When a neutral tantalum-on-niobium antisite defect (Ta(Nb)) in Co8 Nb2 Ta1 Ti1 [P-4m2] (24 atoms per supercell, pure elements as reference) is calculated with DFT (r2SCAN), the E_f is -0.12 eV.

When a neutral hydrogen interstitial (H(i)) in Ir1 O12 Sc6 [R-3] (38-atom supercell) is calculated with r2SCAN+rVV10, the net spin magnetization integrated over the cell is 5 Bohr magnetons and the largest atomic spin magnetic moment is 1.309 Bohr magnetons.

When P substituting for N (site 4 of 6) in Sc2In3AlN6 [Pmm2] (1 in 12) is calculated with DFT-PBEsol, the ΔE_sub is 2.67 eV.

When a (0001) thin film of Ni2 Sn3 (approximately 11 Å thick, with Pd on the outermost Ni sites) is calculated with HSE12, the electron work function is 4.02 eV.

When a neutral scandium-on-iridium antisite defect (Sc(Ir)) in Ir1 O6 Sc2 [P42/mnm] (36 atoms per supercell, pure elements as reference) is calculated with hybrid DFT (HSE06) (remark: doubtful: it includes the strain energy of another functional's geometry), the E_f is -4.83 eV.

When Ti2PtSiGe [Pmc21] is calculated with r2SCAN+SOC, the heat of formation is -0.82 eV per atom.

When a neutral oxygen interstitial (O(i)) in C1 Ge1 [P2/m] (32-atom simulation cell, Ge-rich chemical potentials) is calculated with mBEEF (remark: doubtful: it includes the strain energy of another functional's geometry), the E_f is -2.41 eV.

When the (101) Mo1 O6 V2 surface [P42/mnm] (8.1 Å slab) is calculated with HISS, the conduction band minimum below the vacuum level is 5.15 eV.

When a substitutional cobalt impurity at the silicon site (Co(Si)) (site 1 of 2) in Fe1 Si2 [Cmce] (substitution level 1/16) is calculated with vdW-DF2, the net spin magnetization integrated over the cell is 2.999 Bohr magnetons and the largest atomic spin magnetic moment is 1.289 Bohr magnetons.

We ran DFT-PBEsol on a neutral palladium-on-zirconium antisite defect (Pd(Zr)) in Pd1 Sc2 Zr1 [P4/mmm] (32 atoms per supercell, pure elements as reference) and found that its E_f is -1.07 eV.

We ran optB88-vdW on the (11-20) As1 N2 P1 V4 surface [P-6m2] (4.5 Å slab) (remark: doubtful: it includes the strain energy of another functional's geometry) and found that its surface energy per unit area is 1.79 J/m2.

We ran DFT-PBEsol on the (110) surface of MgHfZrAg [P4mm] (6.7 Å film) and found that its surface energy per unit area is 1.63 J/m2.